First-principles data

ordered Hg0.75Mg0.25S (Amm2, orthorhombic) by HSE12 -> calculated E_g^dir 1.461 eV